Calculated properties

| Formula | System | Method | Remark | Result |
|---|---|---|---|---|
| Si(001) surface with a 2×1 surface unit cell and Cl termination | neutral In atom on Si's site, lateral cell area of 2.36 nm² | r2SCAN+rVV10 | - | mean length of the In atom's bonds to the host (in the top atomic layer) 2.65 Å; mean length of the In atom's bonds to the host (in the second atomic layer) 2.58 Å; mean length of the In atom's bonds to the host (in the third atomic layer (between the dimer rows)) 2.55 Å; mean length of the In atom's bonds to the host (in the third atomic layer (under a dimer row)) 2.55 Å; mean length of the In atom's bonds to the host (in the fourth atomic layer (between the dimer rows)) 2.56 Å; mean length of the In atom's bonds to the host (in the fourth atomic layer (under a dimer row)) 2.52 Å |
| unpassivated clean AlN(10-10) surface | reaction In (adatom) + Al (top layer) → In (top layer) + Al (adatom) (incorporation of an adatom), lateral cell area of 1.23 nm² | r2SCAN+rVV10 | - | mean length of the In atom's bonds to the host (as an adatom) 3.01 Å |
| clean Si(001)-2x1 surface whose first and second atomic layers are Ge | neutral In atom on Si's site, lateral cell area of 2.36 nm² | r2SCAN+rVV10 | includes a rearrangement of the surface | mean length of the In atom's bonds to the host (in the third atomic layer (under a dimer row)) 2.78 Å; mean length of the In atom's bonds to the host (in the fourth atomic layer (under a dimer row)) 2.62 Å |
| clean germanium (001) surface with a 2×1 reconstruction | neutral In atom on Ge's site, lateral cell area of 1.28 nm² | r2SCAN+rVV10 | includes a rearrangement of the surface | mean length of the In atom's bonds to the host (in the third atomic layer (under a dimer row)) 2.81 Å |